Relaxed structures from a DFT study of Au on Ga's site at the Ga core of the perfect 60° dislocation in GaAs (F-43m)

They can include metastable forms and reference structures, such as a clean host or a free molecule. Learned potentials proposed many of the starting structures, and made any amorphous part.

The defect in the dipole's cell (As288AuGa287), relaxed in r2SCAN:
576
Lattice="18.9511 -19.7375 -0.8986 22.6495 19.7375 0.508 0 0 16.0337" pbc="T T T"
As 24.824 -0.437 -0.223
As 23.015 -3.712 0.013
Ga 18.344 -2.871 -0.002
Ga 25.321 -2.879 0.016
Ga 23.18 -6.177 0.141
As 16.108 -3.739 0.084
As 20.632 -16.861 0.205
Ga 23.016 -16.027 0.204
As 23.185 -13.561 0.233
As 25.606 -10.28 0.23
Ga 20.925 -9.455 0.221
As 20.873 -6.993 0.162
As 27.957 -6.929 0.207
Ga 16.282 -6.175 0.221
As 30.332 -3.442 0.19
Ga 16.071 -16.03 0.263
As 16.263 -13.578 0.322
Ga 25.551 -12.77 0.25
Ga 18.571 -12.741 0.261
As 18.621 -10.285 0.264
Ga 27.953 -9.447 0.27
Ga 30.299 -5.998 0.271
Ga 14.097 -9.44 0.383
As 14.027 -7.026 0.39
Ga 11.646 -3.011 0.416
As 11.138 -0.637 0.381
As 11.818 -10.219 0.513
Ga 32.87 -2.719 0.49
Ga 9.477 -6.361 0.622
As 7.166 -7.047 0.728
As 9.472 -3.979 0.745
As 40.419 -0.435 0.655
As 33.469 -0.284 0.728
Ga 35.881 0.46 0.688
As 36.388 2.889 0.819
Ga 5.169 -2.855 0.876
Au 32.21 3.954 0.878
Ga 1.191 0.44 1.043
Ga 34.476 7.128 0.951
As 5.705 -0.438 1.07
Ga 8.131 0.333 1.065
As 8.82 2.744 1.136
As 32.217 6.407 1.117
As 29.962 2.95 1.214
Ga 29.828 10.281 1.171
Ga 11.359 3.451 1.266
As 11.316 6.001 1.251
Ga 13.653 6.922 1.329
Ga 27.59 7.062 1.262
As 13.659 9.443 1.276
As 27.538 9.486 1.267
Ga 25.335 13.587 1.343
Ga 25.471 3.739 1.439
As 18.413 6.153 1.413
As 25.334 6.184 1.368
Ga 20.719 6.982 1.411
As 20.675 9.444 1.38
Ga 16.004 10.27 1.35
Ga 22.98 10.28 1.357
As 23.03 12.737 1.381
As 16.064 12.759 1.352
Ga 18.424 13.558 1.395
As 25.503 16.039 1.418
As 14.449 -0.537 1.545
As 16.259 2.837 1.466
As 23.232 2.858 1.516
Ga 18.563 3.687 1.498
As 18.618 16.023 1.45
Ga 20.994 16.864 1.461
Ga 16.679 0.389 1.67
Ga 23.624 0.417 1.74
As 21.367 -0.441 1.755
As 28.211 -0.436 1.788
As 19.522 -3.715 2.025
Ga 21.797 -2.883 1.988
As 26.586 -3.692 2.066
Ga 14.936 -2.922 2.072
Ga 28.93 -2.825 2.127
Ga 30.218 0.751 2.131
As 17.17 -16.882 2.242
Ga 19.515 -16.023 2.214
Ga 22.033 -12.739 2.237
As 22.087 -10.275 2.227
Ga 24.417 -9.465 2.224
As 17.423 -7.01 2.226
As 24.379 -6.993 2.162
Ga 19.701 -6.171 2.159
Ga 26.704 -6.164 2.188
As 19.701 -13.567 2.257
Ga 15.176 -12.723 2.343
As 29.119 -10.322 2.295
Ga 17.485 -9.457 2.276
As 31.475 -6.891 2.307
As 15.2 -10.287 2.373
Ga 12.875 -6.251 2.414
Ga 33.852 -6.123 2.449
As 12.752 -3.839 2.401
Ga 10.643 -9.501 2.542
As 34.014 -3.635 2.492
As 10.617 -7.105 2.603
Ga 36.45 -2.858 2.56
As 36.961 -0.426 2.668
Ga 39.342 0.42 2.667
Ga 6.077 -6.204 2.755
Ga 8.461 -3.09 2.791
Ga 32.53 0.722 2.804
Ga 35.314 3.835 2.799
As 6.159 -3.773 2.854
As 35.525 6.242 2.939
As 2.267 -0.416 3.04
As 9.048 -0.723 3.092
Ga 4.645 0.436 3.072
As 5.199 2.863 3.103
As 32.989 3.127 3.055
Ga 7.65 3.619 3.135
Ga 31.028 7.141 3.089
Ga 28.805 3.87 3.169
As 7.759 6.11 3.16
As 28.759 6.287 3.232
Ga 10.14 6.887 3.234
As 30.968 9.542 3.165
As 12.672 2.708 3.309
Ga 12.488 10.316 3.259
Ga 26.404 10.302 3.283
As 26.43 12.739 3.33
Ga 13.149 0.238 3.428
As 26.62 2.905 3.445
Ga 14.993 3.637 3.426
As 14.883 6.123 3.357
As 21.893 6.159 3.42
Ga 17.212 6.965 3.402
Ga 24.173 7.004 3.371
As 17.183 9.443 3.363
As 24.121 9.454 3.353
Ga 19.513 10.263 3.383
As 19.573 12.729 3.396
Ga 21.903 13.563 3.394
Ga 24.432 16.888 3.437
As 19.776 2.858 3.527
Ga 22.051 3.703 3.502
As 22.096 16.022 3.455
As 17.902 -0.444 3.722
Ga 20.162 0.41 3.718
Ga 27.031 0.483 3.743
As 24.813 -0.444 3.792
As 23.013 -3.715 4.023
Ga 18.339 -2.878 4.007
Ga 25.318 -2.882 4.027
As 16.102 -3.75 4.093
As 20.632 -16.862 4.206
Ga 16.064 -16.027 4.239
Ga 23.016 -16.027 4.209
As 23.185 -13.561 4.24
As 25.605 -10.28 4.239
Ga 20.926 -9.456 4.23
As 20.873 -6.995 4.172
As 27.956 -6.93 4.216
Ga 16.271 -6.19 4.231
Ga 23.179 -6.179 4.151
As 30.333 -3.447 4.2
As 16.267 -13.578 4.33
Ga 25.551 -12.77 4.258
Ga 18.575 -12.741 4.269
As 18.622 -10.286 4.274
Ga 27.952 -9.447 4.28
Ga 30.298 -6.001 4.283
Ga 14.071 -9.472 4.393
As 14.014 -7.05 4.399
Ga 11.645 -3.009 4.426
As 11.137 -0.635 4.391
As 11.785 -10.274 4.523
Ga 32.878 -2.747 4.491
Ga 9.475 -6.358 4.633
As 7.161 -7.034 4.742
As 40.422 -0.437 4.661
As 33.517 -0.323 4.739
Ga 35.911 0.447 4.686
As 9.47 -3.976 4.755
As 36.369 2.888 4.786
Ga 5.169 -2.856 4.883
Ga 1.193 0.438 5.049
Ga 34.439 7.059 4.976
As 5.707 -0.439 5.078
Ga 8.133 0.333 5.074
As 8.822 2.744 5.145
Ga 32.075 4.019 5.109
As 32.121 6.399 5.102
As 29.857 3.134 5.225
Ga 27.584 7.064 5.245
Ga 29.814 10.299 5.185
Ga 11.36 3.451 5.275
As 11.317 6.001 5.26
Ga 13.655 6.921 5.338
As 13.66 9.443 5.285
As 27.53 9.488 5.271
Ga 25.335 13.586 5.35
Ga 25.454 3.74 5.437
As 18.413 6.151 5.42
As 25.329 6.185 5.371
Ga 20.719 6.981 5.418
As 20.675 9.442 5.388
Ga 16.005 10.269 5.357
Ga 22.98 10.279 5.364
As 23.031 12.736 5.389
As 16.065 12.758 5.357
Ga 18.425 13.556 5.402
As 25.503 16.039 5.426
As 16.259 2.835 5.474
As 23.218 2.857 5.524
Ga 18.562 3.686 5.506
As 18.621 16.022 5.457
Ga 20.997 16.863 5.469
As 14.448 -0.54 5.554
Ga 16.678 0.387 5.679
As 21.362 -0.443 5.765
As 28.275 -0.362 5.793
Ga 23.617 0.417 5.752
As 19.519 -3.718 6.034
Ga 21.794 -2.885 5.997
As 26.604 -3.663 6.075
Ga 14.935 -2.925 6.08
Ga 28.948 -2.776 6.132
Ga 30.264 0.912 6.073
As 17.162 -16.878 6.231
Ga 19.512 -16.022 6.21
Ga 22.036 -12.737 6.245
As 22.092 -10.271 6.236
Ga 24.422 -9.458 6.233
As 17.421 -7.012 6.235
As 24.388 -6.982 6.171
Ga 19.699 -6.172 6.168
Ga 26.715 -6.143 6.196
As 19.704 -13.565 6.265
As 29.119 -10.323 6.303
Ga 17.483 -9.458 6.283
As 31.477 -6.893 6.316
Ga 15.179 -12.725 6.351
As 15.199 -10.291 6.382
Ga 12.872 -6.257 6.421
As 12.751 -3.845 6.408
Ga 33.855 -6.129 6.457
As 34.016 -3.643 6.502
Ga 10.64 -9.509 6.552
As 10.615 -7.112 6.609
Ga 36.452 -2.861 6.565
As 36.972 -0.426 6.679
Ga 39.35 0.421 6.674
Ga 6.072 -6.199 6.77
Ga 8.458 -3.088 6.802
Ga 32.566 0.714 6.779
As 6.156 -3.769 6.866
Ga 35.447 3.8 6.852
As 2.268 -0.417 7.048
As 33.166 3.071 7.002
As 35.537 6.219 6.951
As 9.045 -0.722 7.102
Ga 4.645 0.435 7.08
As 5.199 2.863 7.109
Ga 7.65 3.619 7.143
Ga 30.989 7.144 7.128
Ga 28.725 3.926 7.23
As 7.759 6.11 7.169
Ga 10.14 6.886 7.243
As 30.962 9.541 7.17
As 12.673 2.707 7.319
As 28.713 6.33 7.261
Ga 12.489 10.314 7.268
Ga 26.4 10.302 7.291
As 26.427 12.74 7.339
Ga 13.15 0.236 7.437
Ga 14.995 3.636 7.436
As 14.884 6.122 7.366
As 21.892 6.159 7.429
Ga 17.214 6.963 7.411
Ga 24.172 7.005 7.379
As 17.185 9.44 7.37
As 24.118 9.454 7.363
Ga 19.515 10.261 7.392
As 19.574 12.728 7.404
Ga 21.904 13.562 7.403
Ga 24.433 16.886 7.446
As 19.772 2.857 7.537
As 26.579 2.911 7.462
Ga 22.046 3.704 7.513
As 22.098 16.02 7.463
As 17.9 -0.445 7.731
Ga 20.16 0.409 7.727
Ga 27.045 0.496 7.747
As 24.825 -0.437 7.796
As 23.016 -3.711 8.031
Ga 18.337 -2.879 8.016
Ga 25.321 -2.874 8.035
As 16.101 -3.752 8.102
As 20.629 -16.86 8.208
Ga 23.014 -16.026 8.213
As 23.186 -13.56 8.249
As 25.607 -10.278 8.247
Ga 20.928 -9.453 8.238
As 20.875 -6.993 8.18
As 27.958 -6.925 8.224
Ga 16.269 -6.192 8.239
Ga 23.181 -6.175 8.159
As 30.337 -3.441 8.205
Ga 16.121 -16.033 8.266
As 16.276 -13.579 8.338
Ga 25.552 -12.769 8.266
Ga 18.579 -12.739 8.278
As 18.624 -10.284 8.281
Ga 27.953 -9.445 8.288
Ga 30.3 -5.998 8.289
Ga 14.07 -9.475 8.402
As 14.013 -7.053 8.407
Ga 11.645 -3.012 8.433
As 11.137 -0.638 8.397
As 11.786 -10.282 8.53
Ga 32.877 -2.751 8.499
Ga 9.475 -6.361 8.641
As 40.426 -0.435 8.669
As 33.506 -0.333 8.733
Ga 35.914 0.442 8.696
As 7.162 -7.038 8.751
As 9.471 -3.979 8.763
As 36.463 2.867 8.824
Ga 5.166 -2.854 8.896
Ga 32.124 3.978 9.004
Ga 34.443 7.05 8.979
As 5.702 -0.438 9.089
Ga 8.128 0.334 9.083
Ga 1.195 0.44 9.057
As 32.131 6.366 9.093
As 8.819 2.745 9.154
As 29.892 3.119 9.189
Ga 29.813 10.294 9.197
Ga 11.359 3.45 9.283
As 11.317 6 9.268
Ga 13.654 6.92 9.346
Ga 27.562 7.089 9.28
As 13.66 9.441 9.293
As 27.523 9.506 9.289
As 18.415 6.153 9.431
As 25.318 6.19 9.387
Ga 20.723 6.981 9.431
As 20.676 9.443 9.399
Ga 16.006 10.265 9.365
Ga 22.981 10.278 9.377
As 23.029 12.736 9.401
As 16.067 12.752 9.364
Ga 18.426 13.555 9.41
Ga 25.334 13.584 9.362
As 25.501 16.038 9.438
As 16.262 2.837 9.486
As 23.209 2.857 9.539
Ga 18.567 3.687 9.519
Ga 25.438 3.745 9.459
As 18.622 16.021 9.464
Ga 20.997 16.864 9.476
As 14.448 -0.54 9.562
Ga 16.678 0.388 9.688
As 21.366 -0.442 9.772
As 28.275 -0.36 9.801
Ga 23.622 0.418 9.758
As 19.521 -3.716 10.042
Ga 21.796 -2.883 10.005
As 26.606 -3.66 10.082
Ga 14.934 -2.925 10.088
Ga 28.951 -2.775 10.14
Ga 30.27 0.904 10.08
Ga 19.535 -16.022 10.228
As 22.094 -10.269 10.244
Ga 24.424 -9.455 10.241
As 17.422 -7.011 10.243
As 24.39 -6.979 10.178
Ga 19.7 -6.171 10.176
Ga 26.717 -6.141 10.204
As 17.202 -16.884 10.255
As 19.709 -13.564 10.274
Ga 22.038 -12.734 10.254
As 29.118 -10.322 10.311
Ga 17.485 -9.457 10.291
As 31.476 -6.893 10.324
Ga 15.183 -12.725 10.357
As 15.201 -10.291 10.39
Ga 12.872 -6.258 10.429
As 12.751 -3.845 10.416
Ga 33.857 -6.136 10.462
As 34.019 -3.657 10.504
Ga 10.643 -9.512 10.558
As 10.615 -7.114 10.616
Ga 36.452 -2.866 10.576
As 36.974 -0.434 10.687
Ga 39.353 0.42 10.683
Ga 6.075 -6.203 10.78
Ga 8.459 -3.087 10.808
Ga 32.577 0.712 10.777
As 6.158 -3.772 10.875
As 33.191 3.066 10.923
Ga 35.474 3.792 10.851
As 35.543 6.214 10.955
As 9.046 -0.721 11.108
As 2.263 -0.414 11.06
Ga 4.642 0.438 11.091
As 5.192 2.865 11.119
Ga 31.003 7.123 11.127
Ga 7.646 3.62 11.152
Ga 28.757 3.914 11.21
As 7.757 6.111 11.177
As 30.969 9.524 11.173
As 12.672 2.707 11.326
As 28.725 6.319 11.263
Ga 10.138 6.886 11.251
Ga 12.488 10.314 11.276
Ga 26.402 10.304 11.316
Ga 13.15 0.238 11.446
Ga 14.994 3.637 11.444
As 14.884 6.123 11.374
As 21.896 6.16 11.445
Ga 17.213 6.966 11.42
Ga 24.176 7.006 11.4
As 17.183 9.443 11.381
As 24.12 9.455 11.377
Ga 19.513 10.264 11.402
As 19.572 12.731 11.415
As 26.428 12.74 11.354
Ga 21.902 13.565 11.413
As 26.601 2.912 11.464
Ga 22.059 3.704 11.536
As 22.094 16.024 11.474
Ga 24.43 16.889 11.456
As 19.781 2.859 11.553
As 17.903 -0.442 11.739
Ga 20.164 0.411 11.735
As 24.826 -0.436 11.804
Ga 27.046 0.494 11.755
As 23.018 -3.71 12.038
Ga 18.339 -2.877 12.024
Ga 25.323 -2.873 12.042
As 16.103 -3.749 12.11
As 20.631 -16.859 12.233
Ga 23.014 -16.026 12.23
Ga 20.929 -9.452 12.245
As 20.876 -6.991 12.187
As 27.958 -6.926 12.232
Ga 16.271 -6.189 12.247
Ga 23.182 -6.173 12.166
As 30.337 -3.443 12.213
Ga 16.129 -16.032 12.272
As 16.278 -13.577 12.345
As 23.185 -13.559 12.259
Ga 25.551 -12.768 12.276
Ga 18.58 -12.738 12.286
As 18.626 -10.283 12.288
As 25.606 -10.278 12.256
Ga 27.953 -9.445 12.296
Ga 30.299 -5.997 12.297
Ga 14.071 -9.473 12.41
As 14.015 -7.051 12.414
Ga 11.646 -3.01 12.441
As 11.137 -0.637 12.405
As 11.788 -10.281 12.537
Ga 32.88 -2.761 12.495
Ga 9.476 -6.358 12.646
As 33.515 -0.356 12.72
As 40.417 -0.433 12.686
Ga 35.914 0.443 12.699
As 7.166 -7.047 12.758
As 9.471 -3.977 12.769
As 36.474 2.867 12.83
Ga 5.168 -2.853 12.903
Ga 32.159 3.96 12.92
Ga 34.449 7.051 12.981
As 5.704 -0.437 13.096
Ga 8.13 0.333 13.09
Ga 1.189 0.442 13.07
As 32.144 6.347 13.097
As 8.818 2.745 13.161
As 29.925 3.103 13.171
Ga 29.826 10.281 13.205
Ga 11.358 3.451 13.291
As 11.316 6.001 13.276
Ga 27.596 7.062 13.304
As 13.659 9.443 13.301
As 27.537 9.486 13.302
As 18.413 6.153 13.44
As 25.339 6.187 13.402
Ga 13.654 6.921 13.354
Ga 20.72 6.983 13.44
As 20.674 9.444 13.407
Ga 16.004 10.271 13.377
Ga 22.979 10.281 13.386
As 23.029 12.738 13.409
As 16.063 12.759 13.379
Ga 18.423 13.559 13.422
Ga 25.333 13.589 13.372
As 25.502 16.041 13.445
As 16.26 2.838 13.493
Ga 18.563 3.688 13.527
Ga 25.491 3.744 13.481
As 18.616 16.024 13.48
Ga 20.992 16.866 13.489
As 14.449 -0.537 13.57
As 23.247 2.862 13.558
Ga 16.679 0.39 13.695
As 21.369 -0.438 13.779
As 28.275 -0.362 13.807
Ga 23.626 0.418 13.766
As 19.523 -3.713 14.05
Ga 21.798 -2.881 14.012
As 26.605 -3.662 14.089
Ga 14.936 -2.921 14.095
Ga 28.949 -2.776 14.147
Ga 30.283 0.885 14.076
Ga 19.517 -16.023 14.247
Ga 24.422 -9.457 14.25
As 24.389 -6.981 14.187
Ga 19.702 -6.168 14.183
Ga 26.716 -6.143 14.213
As 17.172 -16.877 14.283
As 19.703 -13.565 14.285
Ga 22.035 -12.736 14.264
As 22.091 -10.27 14.253
As 29.119 -10.322 14.319
Ga 17.487 -9.455 14.297
As 17.425 -7.008 14.251
As 31.476 -6.891 14.332
Ga 15.178 -12.722 14.362
As 15.205 -10.286 14.397
Ga 12.875 -6.253 14.436
As 12.753 -3.841 14.423
Ga 33.852 -6.12 14.48
As 34.006 -3.633 14.526
Ga 10.647 -9.502 14.565
As 10.617 -7.106 14.621
Ga 36.443 -2.856 14.59
As 36.951 -0.422 14.709
Ga 39.336 0.425 14.698
Ga 32.594 0.716 14.742
Ga 6.077 -6.204 14.784
Ga 8.46 -3.089 14.816
Ga 35.441 3.804 14.833
As 6.159 -3.773 14.88
As 33.175 3.05 14.851
As 35.538 6.225 14.967
As 9.047 -0.722 15.116
As 2.265 -0.415 15.068
Ga 4.644 0.437 15.099
As 5.197 2.864 15.129
Ga 7.649 3.619 15.161
Ga 28.876 3.888 15.244
As 7.758 6.111 15.186
Ga 31.06 7.097 15.161
As 30.983 9.511 15.182
As 12.671 2.708 15.334
As 28.773 6.295 15.29
Ga 10.139 6.887 15.259
Ga 12.488 10.315 15.284
Ga 26.405 10.302 15.316
As 14.882 6.123 15.383
As 21.895 6.161 15.448
Ga 17.211 6.966 15.428
Ga 24.176 7.005 15.404
As 17.183 9.443 15.39
As 24.122 9.455 15.382
Ga 19.512 10.264 15.41
As 19.572 12.73 15.423
As 26.43 12.739 15.358
Ga 21.902 13.565 15.421
Ga 13.15 0.238 15.453
As 26.675 2.915 15.499
Ga 14.992 3.637 15.452
Ga 22.055 3.705 15.534
As 22.095 16.023 15.482
Ga 24.431 16.889 15.464
As 19.779 2.861 15.555
As 17.905 -0.438 15.747
Ga 20.165 0.414 15.743
Ga 27.048 0.486 15.76
